First-principles data

DD-r2SCAN + one-dimensional multiphonon theory with HSE06 coupling predicts that a Ti-on-Hf substitution in monoclinic HfO2 (M_tot = 0 μ_B at q = 0, M_tot = 1 μ_B at q = -1) (remark: such values missed their lab check badly, and real capture can be far faster) has a σn (direct multiphonon, 300 K, q = 0) of 1.4e-18 cm².